Simulation summary

amorphous indium gallium zinc oxide (In:Ga:Zn = 2:2:1 in atomic ratio) with interstitial hydrogen (charge -1, as a hydroxyl whose O is bonded to In at 2.23 Å, In at 2.25 Å, with the next O 1.67 Å from H) was studied in r²SCAN (remark: a learned potential made the glass; this method's wavenumbers just missed their lab check), where its harmonic O-H stretch wavenumber equals 3238 cm-1, its O-H bond length equals 0.986 Å and its Bader charge of H equals 0.59 e.
Within r²SCAN, H at an interstitial site in amorphous Ga-Zn oxide (Ga:Zn = 1:2 at. ratio) (charge -1, as a hydroxyl whose O is bonded to Ga at 1.94 Å, Zn at 2.04 Å, Zn at 2.10 Å, with the next O 2.09 Å from H) (remark: a learned potential made the glass; this method's wavenumbers just missed their lab check) is found to have a harmonic O-H stretch wavenumber of 3447 cm-1, a O-H bond length of 0.983 Å and a Bader charge of H of 0.61 e.
interstitial H in amorphous Ga-Zn oxide (Ga:Zn = 5:1) (charge -1, as a hydroxyl whose O is bonded to Ga at 1.87 Å, Zn at 2.01 Å, Zn at 2.19 Å, with the next O 1.48 Å from H) was studied in r²SCAN (remark: a learned potential made the glass; this method's wavenumbers just missed their lab check), where its harmonic O-H stretch wavenumber equals 2517 cm-1, its O-H bond length equals 1.027 Å and its Bader charge of H equals 0.63 e.
Within r²SCAN, interstitial H in amorphous In-Zn oxide (In:Zn = 1:5) (charge +1, as a hydroxyl whose O is bonded to Zn at 2.05 Å, Zn at 2.14 Å, Zn at 2.17 Å, with the next O 2.4 Å from H) (remark: a learned potential made the glass; this method's wavenumbers just missed their lab check) is found to have a harmonic O-H stretch wavenumber of 3644 cm-1, a O-H bond length of 0.971 Å and a Bader charge of H of 0.55 e.
amorphous indium gallium zinc oxide (In:Ga:Zn = 2:1:2 in atomic ratio) with interstitial hydrogen (charge +1, as a hydroxyl whose O is bonded to Zn at 2.11 Å, In at 2.28 Å, In at 2.48 Å, with the next O 1.82 Å from H) was studied in r²SCAN (remark: a learned potential made the glass; this method's wavenumbers just missed their lab check), where its harmonic O-H stretch wavenumber equals 3410 cm-1, its O-H bond length equals 0.982 Å and its Bader charge of H equals 0.59 e.
interstitial H in amorphous In-Ga oxide (In:Ga = 3:1) (charge +1, as a hydroxyl whose O is bonded to Ga at 2.15 Å, In at 2.18 Å, In at 2.33 Å, with the next O 1.87 Å from H) was studied in r²SCAN (remark: a learned potential made the glass; this method's wavenumbers just missed their lab check), where its harmonic O-H stretch wavenumber equals 3460 cm-1, its O-H bond length equals 0.981 Å and its Bader charge of H equals 0.59 e.
Within r²SCAN, interstitial H in amorphous In-Ga-Zn oxide (In:Ga:Zn = 2:1:3) (charge +1, as a hydroxyl whose O is bonded to Zn at 2.03 Å, In at 2.16 Å, In at 2.41 Å, with the next O 1.54 Å from H) (remark: a learned potential made the glass; this method's wavenumbers just missed their lab check) is found to have a harmonic O-H stretch wavenumber of 2636 cm-1, a O-H bond length of 1.019 Å and a Bader charge of H of 0.63 e.
amorphous indium gallium zinc oxide (In:Ga:Zn = 3:1:2 in atomic ratio) with interstitial hydrogen (charge -1, as a hydroxyl whose O is bonded to Zn at 2.09 Å, In at 2.20 Å, In at 2.33 Å, with the next O 1.99 Å from H) was studied in r²SCAN (remark: a learned potential made the glass; this method's wavenumbers just missed their lab check), where its harmonic O-H stretch wavenumber equals 3403 cm-1, its O-H bond length equals 0.984 Å and its Bader charge of H equals 0.60 e.
H at an interstitial site in amorphous In-Zn oxide (In:Zn = 1:1 at. ratio) (charge -1, as a hydroxyl whose O is bonded to Zn at 2.04 Å, Zn at 2.12 Å, In at 2.36 Å, with the next O 2.14 Å from H) was studied in r²SCAN (remark: a learned potential made the glass; this method's wavenumbers just missed their lab check), where its harmonic O-H stretch wavenumber equals 3614 cm-1, its O-H bond length equals 0.974 Å and its Bader charge of H equals 0.58 e.
Within r²SCAN, amorphous indium gallium zinc oxide (In:Ga:Zn = 1:3:6 in atomic ratio) with interstitial hydrogen (charge -1, as a hydroxyl whose O is bonded to Zn at 1.96 Å, Ga at 2.07 Å, Zn at 2.09 Å, with the next O 1.65 Å from H) (remark: a learned potential made the glass; this method's wavenumbers just missed their lab check) is found to have a harmonic O-H stretch wavenumber of 3084 cm-1, a O-H bond length of 0.995 Å and a Bader charge of H of 0.61 e.
Within r²SCAN, interstitial H in amorphous In-Zn oxide (In:Zn = 2:1) (charge +1, as a hydroxyl whose O is bonded to In at 2.07 Å, In at 2.15 Å, with the next O 1.77 Å from H) (remark: a learned potential made the glass; this method's wavenumbers just missed their lab check) is found to have a harmonic O-H stretch wavenumber of 3210 cm-1, a O-H bond length of 0.989 Å and a Bader charge of H of 0.61 e.
Within r²SCAN, interstitial H in amorphous In-Ga-Zn oxide (In:Ga:Zn = 5:1:6) (charge +1, as a hydroxyl whose O is bonded to In at 2.15 Å, In at 2.19 Å, In at 2.37 Å, with the next O 2.42 Å from H) (remark: a learned potential made the glass; this method's wavenumbers just missed their lab check) is found to have a harmonic O-H stretch wavenumber of 3652 cm-1, a O-H bond length of 0.971 Å and a Bader charge of H of 0.58 e.
H at an interstitial site in amorphous In-Zn oxide (In:Zn = 1:2 at. ratio) (charge +1, as a hydroxyl whose O is bonded to Zn at 2.04 Å, In at 2.17 Å, In at 2.24 Å, with the next O 1.86 Å from H) was studied in r²SCAN (remark: a learned potential made the glass; this method's wavenumbers just missed their lab check), where its harmonic O-H stretch wavenumber equals 3413 cm-1, its O-H bond length equals 0.979 Å and its Bader charge of H equals 0.59 e.
interstitial H in amorphous In-Ga-Zn oxide (In:Ga:Zn = 5:1:3) (charge -1, as a hydroxyl whose O is bonded to In at 2.13 Å, In at 2.15 Å, In at 2.31 Å, with the next O 1.65 Å from H) was studied in r²SCAN (remark: a learned potential made the glass; this method's wavenumbers just missed their lab check), where its harmonic O-H stretch wavenumber equals 3144 cm-1, its O-H bond length equals 0.992 Å and its Bader charge of H equals 0.62 e.
Within r²SCAN, H at an interstitial site in amorphous Ga-Zn oxide (Ga:Zn = 1:5 at. ratio) (charge +1, as a hydroxyl whose O is bonded to Zn at 1.98 Å, Zn at 1.98 Å, Zn at 2.04 Å, with the next O 2.11 Å from H) (remark: a learned potential made the glass; this method's wavenumbers just missed their lab check) is found to have a harmonic O-H stretch wavenumber of 3708 cm-1, a O-H bond length of 0.967 Å and a Bader charge of H of 0.60 e.
Within r²SCAN, amorphous indium gallium zinc oxide (In:Ga:Zn = 2:1:1 in atomic ratio) with interstitial hydrogen (charge +1, as a hydroxyl whose O is bonded to Zn at 1.98 Å, Zn at 2.03 Å, Ga at 2.09 Å, with the next O 1.6 Å from H) (remark: a learned potential made the glass; this method's wavenumbers just missed their lab check) is found to have a harmonic O-H stretch wavenumber of 3128 cm-1, a O-H bond length of 0.995 Å and a Bader charge of H of 0.62 e.
amorphous indium gallium zinc oxide (In:Ga:Zn = 1:1:4 in atomic ratio) with interstitial hydrogen (charge -1, as a hydroxyl whose O is bonded to Ga at 1.92 Å, Zn at 2.11 Å, Zn at 2.19 Å, with the next O 1.9 Å from H) was studied in r²SCAN (remark: a learned potential made the glass; this method's wavenumbers just missed their lab check), where its harmonic O-H stretch wavenumber equals 3314 cm-1, its O-H bond length equals 0.987 Å and its Bader charge of H equals 0.62 e.
Within r²SCAN, amorphous indium gallium zinc oxide (In:Ga:Zn = 2:3:1 in atomic ratio) with interstitial hydrogen (charge +1, as a hydroxyl whose O is bonded to Ga at 1.83 Å, Ga at 2.13 Å, with the next O 1.59 Å from H) (remark: a learned potential made the glass; this method's wavenumbers just missed their lab check) is found to have a harmonic O-H stretch wavenumber of 2980 cm-1, a O-H bond length of 1.000 Å and a Bader charge of H of 0.62 e.
Within r²SCAN, H_i in amorphous InGaZnO₄ (charge -1, as a hydroxyl whose O is bonded to Ga at 1.95 Å, Ga at 1.95 Å, with the next O 2.19 Å from H) (remark: a learned potential made the glass; this method's wavenumbers just missed their lab check) is found to have a harmonic O-H stretch wavenumber of 3566 cm-1, a O-H bond length of 0.976 Å and a Bader charge of H of 0.61 e.
amorphous indium aluminum zinc oxide (In:Al:Zn = 3:1:2 in atomic ratio) with interstitial hydrogen (charge +1, as a hydroxyl whose O is bonded to Zn at 1.94 Å, In at 2.20 Å, with the next O 1.84 Å from H) was studied in r²SCAN (remark: a learned potential made the glass; this method's wavenumbers just missed their lab check), where its harmonic O-H stretch wavenumber equals 3369 cm-1, its O-H bond length equals 0.982 Å and its Bader charge of H equals 0.59 e.
amorphous indium gallium zinc oxide (In:Ga:Zn = 3:1:1 in atomic ratio) with interstitial hydrogen (charge -1, as a hydroxyl whose O is bonded to Ga at 1.93 Å, Zn at 2.08 Å, In at 2.22 Å, with the next O 1.59 Å from H) was studied in r²SCAN (remark: a learned potential made the glass; this method's wavenumbers just missed their lab check), where its harmonic O-H stretch wavenumber equals 2760 cm-1, its O-H bond length equals 1.015 Å and its Bader charge of H equals 0.63 e.
Within r²SCAN, amorphous indium gallium zinc oxide (In:Ga:Zn = 4:1:1 in atomic ratio) with interstitial hydrogen (charge +1, as a hydroxyl whose O is bonded to In at 2.21 Å, In at 2.25 Å, In at 2.30 Å, with the next O 1.6 Å from H) (remark: a learned potential made the glass; this method's wavenumbers just missed their lab check) is found to have a harmonic O-H stretch wavenumber of 2706 cm-1, a O-H bond length of 1.018 Å and a Bader charge of H of 0.62 e.
Within r²SCAN, H at an interstitial site in amorphous Ga-Zn oxide (Ga:Zn = 2:1 at. ratio) (charge +1, as a hydroxyl whose O is bonded to Ga at 1.84 Å, Zn at 1.89 Å, with the next O 1.74 Å from H) (remark: a learned potential made the glass; this method's wavenumbers just missed their lab check) is found to have a harmonic O-H stretch wavenumber of 3265 cm-1, a O-H bond length of 0.987 Å and a Bader charge of H of 0.64 e.
H at an interstitial site in amorphous In-Ga oxide (In:Ga = 2:1 at. ratio) (charge -1, as a hydroxyl whose O is bonded to Ga at 1.92 Å, In at 2.11 Å, with the next O 2.19 Å from H) was studied in r²SCAN (remark: a learned potential made the glass; this method's wavenumbers just missed their lab check), where its harmonic O-H stretch wavenumber equals 3686 cm-1, its O-H bond length equals 0.967 Å and its Bader charge of H equals 0.57 e.
Within r²SCAN, H_i in amorphous In₂O₃ (charge +1, as a hydroxyl whose O is bonded to In at 2.10 Å, In at 2.27 Å, In at 2.48 Å, with the next O 2.02 Å from H) (remark: a learned potential made the glass; this method's wavenumbers just missed their lab check) is found to have a harmonic O-H stretch wavenumber of 3582 cm-1, a O-H bond length of 0.973 Å and a Bader charge of H of 0.57 e.
amorphous indium gallium zinc oxide (In:Ga:Zn = 1:2:1 in atomic ratio) with interstitial hydrogen (charge -1, as a hydroxyl whose O is bonded to Ga at 1.90 Å, Zn at 2.13 Å, Zn at 2.18 Å, with the next O 2.14 Å from H) was studied in r²SCAN (remark: a learned potential made the glass; this method's wavenumbers just missed their lab check), where its harmonic O-H stretch wavenumber equals 3519 cm-1, its O-H bond length equals 0.978 Å and its Bader charge of H equals 0.61 e.
H at an interstitial site in amorphous In-Sn oxide (In:Sn = 9:1 at. ratio) (charge -1, as a hydroxyl whose O is bonded to In at 2.15 Å, Sn at 2.34 Å, with the next O 1.91 Å from H) was studied in r²SCAN (remark: a learned potential made the glass; this method's wavenumbers just missed their lab check), where its harmonic O-H stretch wavenumber equals 3533 cm-1, its O-H bond length equals 0.974 Å and its Bader charge of H equals 0.57 e.
H at an interstitial site in amorphous In-Ga oxide (In:Ga = 1:1 at. ratio) (charge +1, as a hydroxyl whose O is bonded to Ga at 1.94 Å, In at 2.18 Å, In at 2.54 Å, with the next O 1.5 Å from H) was studied in r²SCAN (remark: a learned potential made the glass; this method's wavenumbers just missed their lab check), where its harmonic O-H stretch wavenumber equals 2597 cm-1, its O-H bond length equals 1.022 Å and its Bader charge of H equals 0.63 e.
interstitial H in amorphous In-Ga-Zn oxide (In:Ga:Zn = 1:4:1) (charge -1, as a hydroxyl whose O is bonded to Ga at 2.02 Å, Zn at 2.04 Å, In at 2.29 Å, with the next O 2.11 Å from H) was studied in r²SCAN (remark: a learned potential made the glass; this method's wavenumbers just missed their lab check), where its harmonic O-H stretch wavenumber equals 3605 cm-1, its O-H bond length equals 0.974 Å and its Bader charge of H equals 0.58 e.
Within r²SCAN, amorphous indium gallium zinc oxide (In:Ga:Zn = 1:1:2 in atomic ratio) with interstitial hydrogen (charge +1, as a hydroxyl whose O is bonded to Zn at 2.08 Å, Zn at 2.11 Å, In at 2.13 Å, with the next O 1.76 Å from H) (remark: a learned potential made the glass; this method's wavenumbers just missed their lab check) is found to have a harmonic O-H stretch wavenumber of 3261 cm-1, a O-H bond length of 0.988 Å and a Bader charge of H of 0.62 e.
Within r²SCAN, amorphous indium gallium zinc oxide (In:Ga:Zn = 10:1:1 in atomic ratio) with interstitial hydrogen (charge +1, as a hydroxyl whose O is bonded to Zn at 2.05 Å, In at 2.26 Å, In at 2.27 Å, with the next O 2.6 Å from H) (remark: a learned potential made the glass; this method's wavenumbers just missed their lab check) is found to have a harmonic O-H stretch wavenumber of 3713 cm-1, a O-H bond length of 0.968 Å and a Bader charge of H of 0.57 e.
H_i in amorphous Ga₂O₃ (charge -1, as a hydroxyl whose O is bonded to Ga at 1.98 Å, Ga at 2.01 Å, with the next O 2.59 Å from H) was studied in r²SCAN (remark: a learned potential made the glass; this method's wavenumbers just missed their lab check), where its harmonic O-H stretch wavenumber equals 3690 cm-1, its O-H bond length equals 0.968 Å and its Bader charge of H equals 0.57 e.